Within TM, LuYO4 (space group Cm, #8) is found to have a hole effective mass (harmonic mean over directions) of 2.042 m0.
Mg2SnCdS4 (space group C2/m, #12) was studied in HLE17, where its hole effective mass (harmonic mean over directions) equals 0.740 m0.
C14H14I6Sn (space group Cc, #9) was studied in r2SCAN+rVV10 (remark: doubtful), where its hole effective mass (harmonic mean over directions) equals 1.073 m0.
Within GGA-PBEsol, Mg2Hg2S3Se (space group R3m, #160) is found to have a hole effective mass (harmonic mean over directions) of 0.179 m0, a polycrystalline shear modulus in the Voigt-Reuss-Hill approximation of 16.12 GPa, an aggregate Young's modulus Y (VRH) of 44.14 GPa, a single-crystal elastic constant C11 of 84.71 GPa and a single-crystal elastic constant C12 of 46.48 GPa.
Within r2SCAN+D3(BJ), C4H9NO4Se (space group Pc) is found to have a hole effective mass (harmonic mean over directions) of 2.260 m0.
Within HSE06+D3, GeH3Cl (space group Cmc21) (remark: doubtful) is found to have a hole effective mass (harmonic mean over directions) of 1.566 m0.
Within GLLB-SC, AlGaS2Se (space group Cmc2_1, #36) (ε_biax = -0.8% in the (010) plane) is found to have a hole effective mass (harmonic mean over directions) of 1.333 m0.
ZnAl2O4 spinel (space group Fd-3m) (+3% shear strain between [001] and [110]) was studied in MGGAC, where its hole effective mass (harmonic mean over directions) equals 0.957 m0.
Within GGA-PBEsol, Mg3HgZn2S6 (space group P1, #1) (P1 ordering, 50% unlike pairs) is found to have a hole effective mass (harmonic mean over directions) of 0.579 m0 and a total energy with respect to the Cm configuration with 33% unlike-atom pairs of -0.685 meV/atom.
MgBi4O8 (space group P-1, #2) was studied in WC, where its hole effective mass (harmonic mean over directions) equals 1.255 m0.
SnPSe (space group Pnna, #52) was studied in r2SCAN+rVV10, where its hole effective mass (harmonic mean over directions) equals 0.515 m0.
GaSeS (space group P-1) was studied in rVV10 (remark: doubtful), where its hole effective mass (harmonic mean over directions) equals 1.234 m0.